Simulation summary

Crystal & Symmetry & System & Theory & Result \\
\hline
scheelite GdO$_{4}$V(101) surface & - & Gd termination above O & r2SCAN & Gd surface-atom displacement along the outward normal, referenced to the slab center -0.34 Å \\
Ni$_{7}$PdSi$_{8}$($\bar{1}$11) surface & P$\bar{1}$, no. 2 & NiPdSi$_{2}$ termination above 2 Ni & r2SCAN & Ni surface-atom displacement along the outward normal, referenced to the slab center -0.35 Å; Pd surface-atom displacement along the outward normal, referenced to the slab center -0.17 Å; Si surface-atom displacement along the outward normal, referenced to the slab center -0.19 Å \\
Zr3O & R-3c & (0001) surface, ending in half a plane of O over 3 Zr & r2SCAN & O surface-atom displacement along the outward normal, referenced to the slab center -0.32 Å \\
alpha-MgO$_{4}$S(111) surface & - & a half-occupied layer of Mg termination above O, 2 O, S and MgO & r2SCAN & Mg surface-atom displacement along the outward normal, referenced to the slab center -0.86 Å \\
Nb$_{2}$S$_{11}$Tl$_{4}$(010) surface & P$\bar{1}$, no. 2 & S termination above Tl, S, S, S, Nb and S & r2SCAN+rVV10 & S surface-atom displacement along the outward normal, referenced to the slab center -0.01 Å \\
Cr$_{5}$Se$_{8}$(20$\bar{1}$) surface & C2/m, no. 12 & a half-occupied layer of Cr termination above 3 Se & r2SCAN & Cr surface-atom displacement along the outward normal, referenced to the slab center -0.32 Å \\
rhombohedral SbI3 & R-3 & (10-11) surface, ending in I over I and Sb & r2SCAN+rVV10 & I surface-atom displacement along the outward normal, referenced to the slab center 0.06 Å \\
Ti2Se9 & P-1 & (10-1) surface, ending in Se over Se and Se & r2SCAN+rVV10 & Se surface-atom displacement along the outward normal, referenced to the slab center 0.02 Å \\
C$_{10}$H$_{8}$N$_{14}$Zn(001) surface & P$\bar{1}$, no. 2 & H termination above N & r2SCAN+rVV10 & H surface-atom displacement along the outward normal, referenced to the slab center 0.00 Å \\
β-Mn-type Al$_{2}$CMo$_{3}$(100) surface & - & a half-occupied layer of MoC termination above Al & r2SCAN & C surface-atom displacement along the outward normal, referenced to the slab center -0.75 Å; Mo surface-atom displacement along the outward normal, referenced to the slab center -0.31 Å \\
cubic Laves phase Cr$_{2}$Hf(111) surface & - & a half-occupied layer of Cr termination above Hf & r2SCAN & Cr surface-atom displacement along the outward normal, referenced to the slab center 0.16 Å \\
Ti3O & P-31c & (11-22) surface, ending in 3 Ti over 2 O & r2SCAN & Ti surface-atom displacement along the outward normal, referenced to the slab center -0.09 Å \\
Bi$_{2}$Sr$_{2}$Zn(010) surface & Ibam, no. 72 & Sr termination above Bi & r2SCAN+rVV10 & Sr surface-atom displacement along the outward normal, referenced to the slab center -0.11 Å \\
ZrNi4As2 & P42/mnm & (100) surface, ending in As over Ni & r2SCAN & As surface-atom displacement along the outward normal, referenced to the slab center 0.03 Å \\
NTi$_{4}$(201) surface & Cmmm, no. 65 & Ti termination above Ti$_{2}$N & r2SCAN & Ti surface-atom displacement along the outward normal, referenced to the slab center -0.17 Å \\
alpha-Y2Si2O7 & P-1 & (010) surface, ending in O (out of 3 O) over O, 2 O (out of 3 O) and Si & r2SCAN & O surface-atom displacement along the outward normal, referenced to the slab center -0.73 Å \\
As$_{3}$In$_{4}$Sb(100) surface & P$\bar{4}$3m, no. 215 & a half-occupied layer of As termination above 2 In & r2SCAN+rVV10 & As surface-atom displacement along the outward normal, referenced to the slab center 0.02 Å \\
rhombohedral TlDyTe₂ & R-3m, no. 166 & (01-12) face, Te-terminated, with TlDy beneath & r2SCAN+rVV10 & Te surface-atom displacement along the outward normal, referenced to the slab center 0.01 Å \\
S$_{2}$Sb$_{2}$Se(100) surface & Pnma, no. 62 & S termination above SbS & r2SCAN+rVV10 & S surface-atom displacement along the outward normal, referenced to the slab center -0.11 Å \\
ErRuSi(100) surface & Pnma, no. 62 & Er termination above Ru & r2SCAN & Er surface-atom displacement along the outward normal, referenced to the slab center -0.18 Å \\
CoGaY(100) surface & Pnma, no. 62 & Y termination above Co & r2SCAN & Y surface-atom displacement along the outward normal, referenced to the slab center -0.22 Å \\
TmFeO3 & Pnma & (001) surface, ending in O over 2 O and Tm & r2SCAN+U & O surface-atom displacement along the outward normal, referenced to the slab center -1.23 Å \\
InIrO$_{6}$Sr$_{2}$(010) surface & P2$_{1}$/c, no. 14 & O termination above O and SrO & r2SCAN & O surface-atom displacement along the outward normal, referenced to the slab center -0.23 Å \\
PdPrZn(10$\bar{1}$0) surface & P$\bar{6}$2m, no. 189 & Pr termination above Pd & r2SCAN & Pr surface-atom displacement along the outward normal, referenced to the slab center -0.18 Å \\
Ca$_{2}$Ge$_{2}$IrRu(010) surface & Ibam, no. 72 & Ca termination above Ge & r2SCAN & Ca surface-atom displacement along the outward normal, referenced to the slab center -0.03 Å \\
NbS3-I & P-1 & (001) surface, ending in 2 S over 2 S and Nb & r2SCAN+rVV10 & S surface-atom displacement along the outward normal, referenced to the slab center 0.01 Å \\
CsFO$_{3}$S(100) surface & P2$_{1}$/c, no. 14 & F termination above O & r2SCAN & F surface-atom displacement along the outward normal, referenced to the slab center 0.02 Å \\
BaFGaO$_{4}$Sr$_{2}$(100) surface & I4/mcm, no. 140 & Sr termination above 2 O & r2SCAN & Sr surface-atom displacement along the outward normal, referenced to the slab center -0.08 Å \\
Ba$_{6}$Ni$_{5}$O$_{15}$(01$\bar{1}$2) surface & R32, no. 155 & O termination above Ni & r2SCAN+U & O surface-atom displacement along the outward normal, referenced to the slab center -0.10 Å \\
α-Zr2O(PO4)2 & C2/m & (10-1) surface, ending in ZrO3 over O & r2SCAN & Zr surface-atom displacement along the outward normal, referenced to the slab center -0.38 Å \\
CaSiSr(101) surface & Pnma, no. 62 & SrSi termination above Sr & r2SCAN & Si surface-atom displacement along the outward normal, referenced to the slab center -0.27 Å; Sr surface-atom displacement along the outward normal, referenced to the slab center 0.18 Å \\
NaO$_{3}$U(100) surface & Pnma, no. 62 & 2 O termination above NaO & r2SCAN+U & O surface-atom displacement along the outward normal, referenced to the slab center -0.26 Å \\